DFT results

[r2SCAN+rVV10] MeSH adsorbed on bare Rh(111), 1.01 intact molecules per nm² (remark: at best metastable, as a reacted form is lower in r2SCAN+rVV10): length of the shortest adsorbate-to-surface S-Rh bond = 2.24 angstrom, largest S-H bond length change upon adsorption = 0.018 angstrom, largest S-C bond length change upon adsorption = 0.007 angstrom, largest C-H bond length change upon adsorption = 0.003 angstrom